With r2SCAN+U, we obtain for tetragonal CaMg6NiO8 (P4/mmm, tetragonal) a rms displacement at 298 K (Ca, c) of 0.061 Å, a rms displacement at 298 K (Ca, perpendicular to c) of 0.055 Å, a rms displacement at 298 K (Mg, c) of 0.065 Å, a rms displacement at 298 K (Mg, perpendicular to c) of 0.070 Å, a rms displacement at 298 K (Ni, c) of 0.064 Å and a rms displacement at 298 K (Ni, perpendicular to c) of 0.063 Å.
With HSE06 + spin-orbit coupling, we obtain for mobile electrons in α-lithium aluminum oxide (R-3m, rhombohedral) a Seebeck coefficient at 600 K (doping 1e+18 per cm³) of -501 μV/K, a Seebeck coefficient at 600 K (doping 1e+19 per cm³) of -305 μV/K and a Seebeck coefficient at 600 K (doping 1e+20 per cm³) of -129 μV/K.